Simulation summary

intermetallic NbW₈(100) surface in I4/mmm, 9.5 Å thick layer / HSE (remark: doubtful: it includes the strain energy of another functional's geometry) / surface energy: 4.52 J/m^2
ordered CaS₀.₈Se₀.₂ in C2/m / r²SCAN / average volume per atom: 23.8 A^3/atom